Simulation summary

We ran LDA (VWN) on WSe2 (P63mc) (remark: doubtful: it includes the strain energy of another functional's geometry) and found that its total energy per atom referenced to the 2H (trigonal prismatic) polymorph is 6.71 meV atom⁻¹.